Simulation summary

Compound; Space group; Theory; Result
Mg5TiIn2; Amm2; r2SCAN; "Ti-3d N(EF) per eV per Ti atom 1.12; In-5s N(EF) per eV per In atom 0.036; In-5p N(EF) per eV per In atom 0.37"
La2Ir4SbAs3; #115; r2SCAN; "Sb 5s orbital occupancy per atom 1.5; normalized first moment of the occupied Sb 5s projected density of states about EF -10.45 eV; Sb 5p orbital occupancy per atom 3.1; normalized first moment of the occupied Sb 5p projected density of states about EF -4.60 eV; As 4s orbital occupancy per atom 1.6; normalized first moment of the occupied As 4s projected density of states about EF -12.19 eV"
ZnMnSeS; R3m; r2SCAN; "closest Zn–S contact distance 2.34 angstrom; closest Mn–S contact distance 2.41 angstrom; closest Zn–Se contact distance 2.45 angstrom"
KGd(CO3)F2; #70; r2SCAN; "effective valence band density of states (300 K) 7.9e+20 cm⁻³; energy separation to the next valence band of the same spin 0.00 eV; absolute VBM↑–VBM↓ separation 0.04 eV"
MgPd14Al; P4/mmm; r2SCAN; "R at λ = 450 nm 61 %; R at λ = 550 nm 66 %; R at λ = 633 nm 69 %; R at λ = 650 nm 69 %"
BaCa4Ag2; #11; r2SCAN; "magnetic polarization J 0.012 T; degree of spin polarisation at the Fermi energy 7 %"
LaCo5P2; #71; r2SCAN; "principal EFG component Vzz at the La site 5.39 ×10²¹ V/m²; electric field gradient asymmetry η at the lanthanum nucleus 0.73; magnitude of CQ(La) 26.8 MHz; highest La NQR frequency 5.43 MHz; principal EFG component Vzz at the P site 3.22 ×10²¹ V/m²; electric field gradient asymmetry η at the phosphorus nucleus 0.88"
Ca2RhAu; #123; r2SCAN; "closest Ca–Au contact distance 3.03 angstrom; closest Ca–Rh contact distance 3.03 angstrom"